Simulation summary

ZnCN2 (I-42d), (110) surface by r2SCAN+rVV10 → ionization potential 6.29 eV
double perovskite BiLaO6Sr2 by DFT-r2SCAN → total (electronic + ionic) dielectric constant 21.1
rhombohedral GeI2Y2 (R-3m, rhombohedral) by HSE06+D3 → theoretical smallest direct band-gap energy Eg,dir 0.94 eV, theoretical band gap with SOC 0.34 eV, ρ_calc 5.44 g/cm3, energy relative to the most stable decomposition products -49 meV per atom
Pb3WO6 (P21/c) by HSE06+D3 → theoretical smallest direct band-gap energy Eg,dir 3.25 eV, theoretical band gap with SOC 3.12 eV, ρ_calc 8.97 g/cm3, energy relative to the most stable decomposition products 45 meV per atom